DFT results

ωB97M-V//ωB97X-D3(BJ) run on gaseous VO(NH2)3, name: triamidooxovanadium finished: V 3d share of the extra electron's orbital in the relaxed anion = 81 %, N 2p share of the extra electron's orbital in the relaxed anion = 6 %, O 2p share of the extra electron's orbital in the relaxed anion = 4 %, root-mean-square radius of the extra electron's orbital in the relaxed anion = 1.2 Å
ωB97M-V//ωB97X-D3(BJ) run on gaseous VBr3, name: vanadium tribromide finished: V 3d share of the extra electron's orbital in the relaxed anion = 88 %, V 4s share of the extra electron's orbital in the relaxed anion = 9 %, root-mean-square radius of the extra electron's orbital in the relaxed anion = 1.1 Å
ωB97M-V//ωB97X-D3(BJ) run on gaseous VO2Br, name: bromodioxovanadium finished: V 3d share of the extra electron's orbital in the relaxed anion = 72 %, V 4s share of the extra electron's orbital in the relaxed anion = 13 %, O 2p share of the extra electron's orbital in the relaxed anion = 13 %, root-mean-square radius of the extra electron's orbital in the relaxed anion = 1.2 Å
ωB97M-V//ωB97X-D3(BJ) run on gaseous VO(OMe)3, name: trimethoxooxovanadium finished: V 3d share of the extra electron's orbital in the relaxed anion = 80 %, O 2p share of the extra electron's orbital in the relaxed anion = 12 %, share of the extra electron's orbital in the relaxed anion that lies outside the free atoms' occupied shells = 5 %, root-mean-square radius of the extra electron's orbital in the relaxed anion = 1.1 Å